Computed values

Within optB86b-vdW on r2SCAN geometries, Mg migration by the vacancy mechanism in TiSi [Pnma] (on Si's site, paired with a vacancy of Si, axes b < c < a, rich limits set by the pure elements or spontaneous vacancies, ignoring other compounds) (remark: the same calculation in r2SCAN missed its lab check; an upper bound; diffusion in real samples may be far faster) is found to have an activation energy of diffusion with equilibrium vacancies, Ti-rich of 3.99 eV and an activation energy of diffusion with equilibrium vacancies, Si-rich of 5.54 eV.